Formula & Symmetry & Method & Remark & Electron effective mass m* [m₀] \\
\hline
CsBrCl6 & C2/m & PBEsol & doubtful & 0.62 \\